{"compound": "cubic pyrochlore Y2Ge2O7", "method": "HSE06", "calculated band gap [eV]": 5.28}
{"compound": "Sc2FeH2", "space_group": "I4/mmm", "method": "r2SCAN", "calculated band gap [eV]": 0.00}
{"compound": "AgAuI2", "space_group": "P-4m2", "method": "HSE06", "calculated band gap [eV]": 1.51}
{"compound": "KNi3Bi5", "space_group": "P6/mmm", "method": "r2SCAN", "calculated band gap [eV]": 0.00}
{"compound": "TlSr2SbO6", "space_group": "R-3", "method": "r2SCAN", "calculated band gap [eV]": 1.57}
{"compound": "Lu(BF4)F2", "space_group": "P2_1/m", "method": "r2SCAN", "calculated band gap [eV]": 7.96}
{"compound": "Ca2CuPBr2", "space_group": "P6_3/mmc", "method": "HSE06", "calculated band gap [eV]": 1.81}
{"compound": "LuSeCl", "space_group": "Pmmn", "method": "HSE06", "calculated band gap [eV]": 3.06}
{"compound": "Ca2Sb", "space_group": "I4/mmm", "method": "r2SCAN+rVV10", "calculated band gap [eV]": 0.08}
{"compound": "CsRh2P2", "space_group": "I4/mmm", "method": "r2SCAN", "calculated band gap [eV]": 0.00}
{"compound": "KPtC3Sb", "space_group": "P-3m1", "method": "r2SCAN", "calculated band gap [eV]": 0.00}
{"compound": "MgAu2O4", "space_group": "C2/c", "method": "HSE06", "calculated band gap [eV]": 2.83}
{"compound": "MgHgO2", "space_group": "P6_3/mmc", "method": "an optimally tuned hybrid with spin-orbit coupling", "calculated band gap [eV]": 3.73}
{"compound": "Li3YAs2", "space_group": "P-3m1", "method": "GW (G₀W₀@r2SCAN)", "calculated band gap [eV]": 0.98}
{"compound": "KYPt2Sb2", "space_group": "P6_3/mmc", "method": "PBEsol", "calculated band gap [eV]": 0.00}
{"compound": "LuHfC2", "space_group": "R-3m", "method": "r2SCAN", "calculated band gap [eV]": 0.00}
{"compound": "ZnAsP", "space_group": "Pna2_1", "method": "r2SCANh", "calculated band gap [eV]": 2.06}
{"compound": "Cs2Tl2V2O7", "space_group": "P-3m1", "method": "HSE06", "calculated band gap [eV]": 3.46}
{"compound": "AlVO4", "space_group": "I-4", "method": "evGW0", "calculated band gap [eV]": 7.29}
{"compound": "SrP3", "space_group": "C2/m", "method": "HSE06", "calculated band gap [eV]": 0.26}
{"compound": "Ra2ScSbO6", "space_group": "Fm-3m", "method": "HSE06", "calculated band gap [eV]": 5.04}
{"compound": "Ba8Ti3SiS16", "space_group": "Pm", "method": "HSE06", "calculated band gap [eV]": 3.11}
{"compound": "KCd4P3", "space_group": "R-3m", "method": "DD-RSH-CAM with spin-orbit coupling", "calculated band gap [eV]": 0.64}
{"compound": "LuBO3", "space_group": "P6_322", "method": "r2SCAN", "calculated band gap [eV]": 5.78}